Simulation summary

BaSrMgP2 in Cmc21
functional: PBEsol
bulk modulus: 44 GPa

ZnPbBr₂I₂ in C2/m
functional: MACE-MPA-0+D3(BJ) (machine-learned potential)
volume per atom: 33.0 Å^3/atom

Hg₃ZnMg₂Se₃Te₃ in Cm
functional: r2SCAN
calculated direct band gap: 0.454 eV

Pt₇Hf in Fm-3m
functional: HSE06
calculated energy gap: 0.00 eV

WC-type molybdenum monophosphide
functional: MS1
electronic density of states near the Fermi level (within about 0.2 eV): 0.370 states/eV per atom
average electron speed at the Fermi level: 6.461 10⁵ m/s

Rb2Cu2HfS4 in C222
functional: PBEsol
remark: without LO-TO splitting
highest optical phonon frequency at Γ: 382 cm^-1

HgCdMg₂Se₄ in Pm
functional: r2SCAN
formation energy per atom: -0.87 eV/atom

Ga₂Nb₃TaB₂ in Cm
functional: HISS
calculated energy gap: 0.00 eV

AuIn2 in Fm-3m, +1% biaxial strain in the (110) plane, other dimensions held
functional: PBEsol
remark: without LO-TO splitting
highest optical phonon frequency at Γ: 115 cm^-1

Nb₃Ta₃Li₂O₁₆ in C2
functional: LDA
calculated energy gap: 3.01 eV

PbCoRuO₆ in P312, at p = 8 GPa
functional: r2SCAN
electronic density of states near the Fermi level (within about 0.2 eV): 0.295 states/eV per atom
DOS spin polarization near E_F: -17.52 %
maximum site-projected spin moment: 1.565 Bohr magnetons

Mg₂CaAs₂O₈ in P-3
functional: HSE06
remark: without LO-TO splitting
highest optical phonon frequency at Γ: 1029 cm^-1